DFT results

Q: What does DFT-LDA give for the neutral In<sub>Sn</sub> defect in SrIn<sub>2</sub>SnO<sub>6</sub> in R3 (40-atom cell)?
A: The total magnetization of the cell is 0.998 μ_B and the largest single-site spin moment (m<sub>max</sub>) is 0.141 μ_B.

Task: estimate the TASK result for Mo substituting for Mg in MgAl2O4 in Cmcm (1 in 6).
Answer: total magnetization of the cell 3.996 μ_B and largest single-site spin moment (m<sub>max</sub>) 3.348 μ_B

Task: estimate the r²SCAN+rVV10 result for a neutral Al vacancy in VAl2Cl8 in C2/c (44-atom cell).
Answer: total magnetization of the cell 9 μ_B and largest single-site spin moment (m<sub>max</sub>) 2.521 μ_B

Q: What does GGA-PBEsol give for the neutral Fe<sub>Zn</sub> defect (next to 4 Ni and 8 Zn) in FeNiZn<sub>2</sub> in P4mm (32-atom cell) (remark: doubtful)?
A: The total magnetization of the cell is 23.53 μ_B.

Task: estimate the r²SCAN+D3(BJ) result for Zn substituting for In (site 3 of 3) in In3GaAs4 in P-4m2 (1 in 12) (remark: doubtful).
Answer: total magnetization of the cell 0.240 μ_B and largest single-site spin moment (m<sub>max</sub>) 0.031 μ_B

Q: What does mTASK give for Re substituting for Se (site 1 of 2) in epsilon-InSe in P-6m2 (1 in 16)?
A: The total magnetization of the cell is 3 μ_B and the largest single-site spin moment (m<sub>max</sub>) is 3.165 μ_B.

Q: What does HISS give for the neutral V<sub>O</sub> defect (next to 2 Fe) in Sr<sub>3</sub>Fe<sub>2</sub>GaO<sub>9</sub> in P-3m1 (45-atom cell)?
A: The total magnetization of the cell is 23 μ_B and the largest single-site spin moment (m<sub>max</sub>) is 3.597 μ_B.

Task: estimate the r²SCAN+D3(BJ) result for the neutral V<sub>Cd</sub> defect (site 2 of 2) in Cd<sub>2</sub>Zn<sub>4</sub>SeTe<sub>5</sub> in P3m1 (36-atom cell) (remark: doubtful: the moment doesn't fit the electron count, so bands are partly filled on this k-mesh).
Answer: total magnetization of the cell 0.737 μ_B and largest single-site spin moment (m<sub>max</sub>) 0.081 μ_B

Task: estimate the mBJ result for Fe substituting for Li (3-fold site) in Li2O in Pnma (1 in 16).
Answer: total magnetization of the cell 3 μ_B and largest single-site spin moment (m<sub>max</sub>) 2.817 μ_B

Q: What does AM05 give for the Br<sub>Cl</sub> defect in RbRuCl<sub>6</sub> in R-3m (1 in 24)?
A: The total magnetization of the cell is 0.000 μ_B and the largest single-site spin moment (m<sub>max</sub>) is 1.799 μ_B.

Task: estimate the GGA-PBEsol result for the neutral V<sub>I</sub> defect (site 2 of 2) in Sn<sub>3</sub>Br<sub>2</sub>I<sub>4</sub> in P-3m1 (36-atom cell) (remark: doubtful: the moment doesn't fit the electron count, so bands are partly filled on this k-mesh).
Answer: total magnetization of the cell 0.778 μ_B and largest single-site spin moment (m<sub>max</sub>) 0.239 μ_B

Q: What does HISS give for Fe substituting for Ni in KNa2NiO2 in I4/mmm (1 in 5)?
A: The total magnetization of the cell is 7 μ_B and the largest single-site spin moment (m<sub>max</sub>) is 2.708 μ_B.

Task: estimate the r²SCAN result for a neutral Li interstitial in Ga5Al2P7 in R3m (42-atom cell) (remark: doubtful).
Answer: total magnetization of the cell 0.001 μ_B and largest single-site spin moment (m<sub>max</sub>) 0.000 μ_B

Q: What does WC give for the Ga<sub>Sn</sub> defect in Sn<sub>2</sub>TiO<sub>4</sub> in P4<sub>2</sub>/mbc (1 in 8)?
A: The total magnetization of the cell is 1 μ_B and the largest single-site spin moment (m<sub>max</sub>) is 0.469 μ_B.

Task: estimate the HLE17 result for Rb6Ag3Cr3Se2Cl16 in P1 (far pair) (remark: doubtful: the run may have ended in a false, metastable or unconverged electronic or spin state).
Answer: total magnetization of the cell 10.98 μ_B

Q: What does LDA+U give for the S<sub>F</sub> defect in SrCrF<sub>4</sub> in I4/mcm (1 in 16)?
A: The total magnetization of the cell is 15 μ_B and the largest single-site spin moment (m<sub>max</sub>) is 3.804 μ_B.

Task: estimate the r²SCAN result for the Be<sub>Co</sub> defect in hcp Co in P6<sub>3</sub>/mmc (1 in 36) (remark: doubtful).
Answer: total magnetization of the cell 60.3 μ_B

Task: estimate the GGA-PBEsol result for the neutral V<sub>Ti</sub> defect in SrTiO<sub>3</sub> in R-3c (40-atom cell) (remark: doubtful: the moment doesn't fit the electron count, so bands are partly filled on this k-mesh).
Answer: total magnetization of the cell 3.333 μ_B and largest single-site spin moment (m<sub>max</sub>) 0.389 μ_B

Task: estimate the DFT-LDA result for Te substituting for I (next to 1 Li and 2 Sc) in LiScI4 in C2/m (1 in 24).
Answer: total magnetization of the cell 1 μ_B and largest single-site spin moment (m<sub>max</sub>) 0.281 μ_B

Q: What does r²SCAN give for the Si<sub>P</sub> defect in In<sub>3</sub>P<sub>2</sub>O<sub>8</sub> in I-43d (1 in 8)?
A: The total magnetization of the cell is 1 μ_B and the largest single-site spin moment (m<sub>max</sub>) is 0.038 μ_B.

Task: estimate the DFT-LDA result for the Li<sub>Si</sub> defect (site 2 of 2) in moganite (SiO<sub>2</sub>) (1 in 18).
Answer: total magnetization of the cell 3 μ_B and largest single-site spin moment (m<sub>max</sub>) 0.660 μ_B

Q: What does r²SCAN give for the Sb<sub>Sn</sub> defect in CaSnP<sub>2</sub>O<sub>8</sub> in C2/m (1 in 4)?
A: The total magnetization of the cell is 1 μ_B and the largest single-site spin moment (m<sub>max</sub>) is 0.228 μ_B.

Task: estimate the r²SCAN result for the neutral V<sub>Ca</sub> defect in CaCrF<sub>6</sub> in R-3 (32-atom cell).
Answer: total magnetization of the cell 6 μ_B and largest single-site spin moment (m<sub>max</sub>) 1.722 μ_B

Q: What does vdW-DF-C09 give for Ag substituting for Si in HfSiO4 in I41/amd (1 in 6)?
A: The total magnetization of the cell is 1 μ_B and the largest single-site spin moment (m<sub>max</sub>) is 0.288 μ_B.

Task: estimate the SCAN+rVV10 result for the neutral H<sub>i</sub> defect in YHBr<sub>2</sub> in R3m (28-atom cell).
Answer: total magnetization of the cell 1 μ_B and largest single-site spin moment (m<sub>max</sub>) 0.129 μ_B

Task: estimate the r²SCAN result for a neutral Zr-on-Mn antisite in MnV2ZrO6 in R3 (40-atom cell).
Answer: total magnetization of the cell 3 μ_B and largest single-site spin moment (m<sub>max</sub>) 4.225 μ_B

Task: estimate the r²SCAN+rVV10 result for the Sb<sub>S</sub> defect (site 2 of 3) in Ga<sub>8</sub>Te<sub>5</sub>S<sub>3</sub> in P3m1 (1 in 9) (remark: doubtful).
Answer: total magnetization of the cell 0.125 μ_B and largest single-site spin moment (m<sub>max</sub>) 0.035 μ_B

Task: estimate the GGA-PBEsol result for the Ti<sub>Al</sub> defect in ZnAl<sub>2</sub>Se<sub>4</sub> in I4<sub>1</sub>/amd (1 in 8).
Answer: total magnetization of the cell 1 μ_B and largest single-site spin moment (m<sub>max</sub>) 0.757 μ_B

Q: What does r²SCAN give for the neutral V<sub>Ru</sub> defect (next to 3 Ga and 6 U) in URuGa in P31m (27-atom cell) (remark: doubtful)?
A: The total magnetization of the cell is 12.82 μ_B.

Q: What does GGA-PBEsol give for the Sr<sub>Ta</sub> defect in Ba<sub>2</sub>LaTaO<sub>6</sub> in R-3 (1 in 4)?
A: The total magnetization of the cell is 3 μ_B and the largest single-site spin moment (m<sub>max</sub>) is 0.353 μ_B.

Q: What does DFT-LDA give for a neutral nitrogen-site vacancy (V_N) (site 3 of 3) in PbN₃Cl in No. 11 (cell size N_atoms = 40)?
A: The total magnetization of the cell is 1 μ_B and the largest single-site spin moment (m<sub>max</sub>) is 0.212 μ_B.

Task: estimate the r²SCAN result for the Ag<sub>In</sub> defect in CdIn<sub>2</sub>O<sub>4</sub> in I4<sub>1</sub>/amd (1 in 8).
Answer: total magnetization of the cell 1.999 μ_B and largest single-site spin moment (m<sub>max</sub>) 0.705 μ_B